First-principles data

C$_{28}$H$_{18}$Eu$_{2}$N$_{4}$O$_{16}$S$_{2}$ (P$\bar{1}$) by r2SCAN+rVV10 -> bulk elastic modulus 28 GPa